With HSE06, we obtain for an oxygen self-interstitial in beta-Ga2O3 (space group C2/m) (μ_tot(q = 0) = 0 μB, μ_tot(q = -1) = 1 μB, q = 0 in a metastable atomic configuration) (remark: one charge is never the lowest (negative U); one vibration describes it poorly; the host also self-traps holes; such barriers missed their lab check, and real ones can be far lower) a classical capture barrier from the configuration-coordinate curves (hole capture at charge -1) of 0.21 eV.